OH-covered amorphous InGaZnO4 (6.9 nm⁻²), etch step *Zn + *OH + HF(g) → *Zn-F + H2O(g) (HF turning OH into H2O, with its F going to Zn), periodic surface cell, 1.16 nm² in area; r2SCAN+rVV10 (remark: one patch of a glass that a learned potential made; the saddle covers only part of the step; the surface is metastable, as it has a lower form); Bader atomic charge of the reacting indium atom in the transition-state structure 1.99 e; Bader atomic charge of the reacting oxygen atom in the transition-state structure -1.24 e; Bader atomic charge of the reacting fluorine atom in the transition-state structure -0.81 e; Bader atomic charge of the reacting hydrogen atom in the transition-state structure 0.68 e
adsorbate-free α-quartz SiO2(0001) slab capped by siloxane linkages, reaction NH3 → NH2* + H* (dissociative adsorption), simulation box cross-sectional area: 1.44 nm2; r2SCAN+rVV10 (remark: another bond may react more easily; may be largely strain); zero-point correction to the reaction energy from the separated reactants to the product 0.14 eV
gas-phase reaction Hf(MeCp)2(CH3)2 + SiH(NH2)3 → HfH(MeCp)2(CH3) + Si(CH3)(NH2)3, second reactant: a molecular model of a hydride on nitride; surface modeled: silicon nitride; transition-state theory with Eckart tunneling on ωB97M-V//ωB97X-D3(BJ) (remark: not checked against measurements); decadic logarithm of the fraction of reactive collisions in the infinite-pressure limit at 100 °C -19.1; decadic logarithm of the fraction of reactive collisions in the infinite-pressure limit at 200 °C -16.9; decadic logarithm of the fraction of reactive collisions in the infinite-pressure limit at 300 °C -15.4; decadic logarithm of the fraction of reactive collisions in the infinite-pressure limit at 400 °C -14.4
ordered Hf0.5Zr0.5O2 (#7), cobalt incorporated on the hafnium sublattice, polar orthorhombic phase, Hf and Zr in alternate (001) planes, charge -2, spin 3/2, about C1 symmetry, nucleus: Co with 6 O at 2.08 to 2.28 Å, part of the defect and with the most spin; DD-PBE0 on HSE06 geometries (remark: not checked against measurements); ⁵⁹Co nuclear quadrupole coupling constant -63.8 MHz
(010) surface of NiSi (indexed in Pnma with b as the shortest axis), initially clean, following adsorption of 0.9 oxygen atoms per nm², reaction O(g) → O(surface), periodic surface cell, 1.13 nm² in area; RPBE//r2SCAN+rVV10 (remark: not checked against measurements; a rebuilt layer, which a real surface needn't reach; the starting surface has a lower form); mean ΔE_rxn from zero up to this coverage -5.89 eV
zinc-blende GaP (F-43m), Os on Ga's site, net spin 0 μB at charge +1 and 1 μB at charge 0; r2SCAN meta-GGA (remark: such values missed their lab check); full width at half maximum of the emission band at 0 K for electron capture at charge +1 0.14 eV; full width at half maximum of the emission band at 0 K for hole capture at charge 0 0.14 eV
amorphous In-Ga-Zn oxide (In:Ga:Zn = 3:1:2), H atom (of a hydroxyl; nearest O at 0.972 and 2.18 Å; its O has Zn at 1.88 Å (which has 4 O), Zn at 1.97 Å (5 O)) at interstitial H (charge +1; as a hydroxyl; nearest metals Zn at 2.3 Å, Zn at 2.5 Å, Zn at 2.8 Å, Ga at 3.1 Å and Zn at 3.1 Å); LAK on r2SCAN geometries (remark: such values missed their lab check, which had only other elements; a learned potential made the glass); C_Q (e²qQ/h) of ²H 0.280 MHz; electric field gradient asymmetry parameter 0.05
the aqueous cleavage of the B-N bond of B(OH)2-NHBH2 (a cluster model of boron nitride) by water, 3 further explicit waters, in pure water, associative path; ωB97M-V/C-PCM//B3LYP-D4 (remark: this method missed its lab check); relative Gibbs energy of the pre-reactive complex (25 °C, separated reactants as zero) 13.3 kJ/mol; G(TS2, 3 H transfers) − G(separated reactants) at 25 °C 115.7 kJ/mol; ΔG(separated reactants → adduct Int2) at 25 °C 71.4 kJ/mol
ZrO2:(Sr,Ta) in the polar Pca2₁ phase, on 6.25% and 12.5% of cation sites respectively, cell and ions relaxed to zero stress, single Zr26Ta4Sr2O64 SQS cell; r2SCAN+rVV10; ECN(O) 3.2; mean bond length around O 2.130 Å
HfO2 (Pca21), La on Hf's site next to Mg on Hf's site, charge 0, spin 1/2, about C1 symmetry, nucleus: O with 2 Hf at 2.11 to 2.17 Å and 1 Mg at 2.46 Å, with the most spin; PBEsol on HSE06 geometries (remark: the electron may be partly the host's own); isotropic hyperfine interaction with the oxygen-17 nucleus -23.4 MHz; anisotropic ¹⁷O hyperfine coupling constant b (A∥ = a + 2b) -88.4 MHz; C_Q(¹⁷O) -9.34 MHz; atomic spin population (Voronoi partitioning) 0.589 electrons
bare AlN(10-10), ordered monolayer of the thiol C6H5F9S (R-SH → RS* + H*, R = 1H,1H,2H,2H-perfluorohexyl, H* on a surface anion), 2.59 molecules per nm², 2 per cell; rev-vdW-DF2 (remark: this kind of calculation missed its lab check); height of the monolayer's topmost atom above that of the uncoated surface, excluding hydrogen atoms 7.3 Å
W(110) with half a monolayer of O adsorbed at three-fold hollows in a (2×1) pattern, Cl atom (bonded to 3 W of the surface) of the adsorbed product of the step HfCl4 → HfCl3* + Cl*, areal coverage of 0.88 per square nanometer; PBEsol ΔSCF on r2SCAN+rVV10 geometries (remark: its lab check passed, but had no case like this; the product may have lower forms); binding energy of the Cl 2p3/2 photoemission line (zero at the Fermi level, calibrated using one measured line) 199.28 eV
reaction Rh(hfac)(CO)2* → Rh(hfac)(CO)* + CO* on Rh(111) precovered with 2.5 CH3 per nm², 1.57 nm² cell, hfac: hexafluoroacetylacetonate; rev-vdW-DF2 (remark: this method missed its lab check on clean surfaces' barriers; the search may have missed a lower arrangement of the layer); barrier height from the adsorbed reactant to the transition state 0.49 eV; transition-state level on the energy profile, with the gas-phase reactant as zero -2.97 eV; TS energy shift, covered minus clean surface, gas-referenced 0.02 eV
2H-WSe2 (#194), defect pair of rhenium incorporated on the tungsten sublattice and phosphorus incorporated on the selenium sublattice, 2H polytype, lattice fixed to experiment, defect charge 0, point group Cs; DFT (PBEsol); bond length r(P–Re) in the defect centre 2.427 Å
AlI3 on Al-terminated Al3Ta(110) with 3.6 preadsorbed N(CH3)2 per nm², slab area 1.4 × 10⁻¹⁴ cm² per cell; r2SCAN+rVV10//rev-vdW-DF2 (remark: the same calculation in rev-vdW-DF2 missed its lab check on clean surfaces; the layer rearranges into a higher form than its reference, and a lower one may exist; it may split as it lands); adsorption energy E_ads (negative = bound) -1.65 eV; adsorption energy penalty vs. the clean surface (positive = weaker binding) 1.10 eV
unsupported 6-cation-layer slab model of the rutile (P42/mnm) TiO2 (110) surface, (2×1) slab cell, clean, 1 Al-for-Ti and 1 F-for-O substitutions per 38 Å² surface unit cell, dopants in the subsurface cation layer (second from the surface); one-shot HSE06 on r2SCAN+rVV10 orbitals and geometries (remark: not checked against measurements; one-shot gaps come out too wide in this compound; the k-mesh can miss a band edge); electron affinity of the surface near the dopants 4.28 eV; E_vac − E_CBM at the far surface 4.38 eV; calculated energy band gap (counting any surface states) 3.9 eV
Mo vacancy near the interface of amorphous SiO2 on monolayer MoS2, monolayer MoS2 side of interface 1, 3.1 Å in, site with 6 S neighbours; r2SCAN+rVV10 (remark: one site in one model; includes a wider rearrangement of the stack; the carrier is trapped on other atoms nearby; not converged with the cell's size; a broken-symmetry spin state; the same calculation in HSE06 missed its lab check); effective correlation energy U_eff at charge state -2 0.76 eV
tetragonal ZrO2 (P42/nmc), +2% biaxial strain relative to the polar phase's (011) plane, lowest-energy orientation for this phase; HSE06 on r2SCAN+rVV10 geometries (remark: the same calculation in r2SCAN+rVV10 missed its lab check); ΔE vs. polar Pca21 film 40.9 meV per formula unit
cubic Y2O3, defect pair of germanium incorporated on the yttrium sublattice and calcium incorporated on the yttrium sublattice, charge +2, spin 1, on the Y site with 6 O at a mean 2.28 Å and the Y site with 6 O at a mean 2.28 Å, about C1 symmetry, nucleus: O with 2 Y at 2.24 to 2.29 Å and 1 Ca at 2.38 Å, with the most spin; HSE06 hybrid DFT; ¹⁷O A-tensor eigenvalue of smallest magnitude 42.3 MHz; principal component of A(¹⁷O) with the second-largest magnitude 43.1 MHz; principal component of A(¹⁷O) with the largest absolute value -146 MHz; core-polarisation term of the isotropic ¹⁷O HFCC 53.5 MHz
adsorbate-free Al(111), band of the bend of CH bonded to two C (mixed with the C-C stretch of CH bonded to two C; bend of CH bonded to two C and Ru; the highest in wavenumber of 6 such; one mode per cell) at the reacting site after the step RuCp2 → Ru(C5H5)* + C5H5*, computational cell 1.1 nm² in area; DFT (PBEsol) (remark: not checked against measurements; the product may have lower forms); out-of-plane IR intensity per cell 0.0 km/mol
layered-hexagonal Al0.75Sc0.25N (constrained flat) with O at a 6.25% anion-site fraction and cation vacancies at a 2.08% cation-site fraction for charge balance, on a wurtzite-phase (0001) template at +2% epitaxial strain, single quasirandom Al35Sc12N45O3 supercell; DFT-LDA (remark: not checked against measurements); cell length a 3.267 Å; c-axis length 4.311 Å
F-doped MgZnO2 (Pmc2₁), 6.25% F_O, 2.6×10²¹ cm⁻³, ordered alloy, periodic array of neutral dopants, site beside 2 Mg and 2 Zn, at the undoped r2SCAN lattice, site symmetry m, no spin-orbit coupling; TASK on r2SCAN geometries (remark: the same calculation in HSE06 missed its lab check; another form is close in energy, and other methods may prefer it); calculated E_g(doped) − E_g(undoped), taken between host-like band edges -0.223 eV
the aqueous cleavage of the Si-C bond of Si(OH)3-CH3 (a cluster model of a low-k organosilicate) by HF2⁻, 4 further explicit waters, etchant at 1 mol/L, associative path; r2SCAN-D4/SMD//B3LYP-D4 (remark: this method missed its lab check); largest free energy barrier at 25 °C measured from the reactants or any preceding minimum 138.7 kJ/mol; log10 of the pseudo-first-order Eyring rate constant per bond in s⁻¹ at 25 °C and 1 mol/L etchant -11.5
gas-phase formation of Ta(OH)2I3 and HI from Ta(OH)I4 and H2O by protonolysis; PW6B95-D3(BJ)//ωB97X-D3(BJ) (remark: the same calculation in ωB97M-V missed its lab check on activation energies); activation enthalpy ΔH‡ at 298 K for the singlet pathway from isolated reactants 6.0 kJ/mol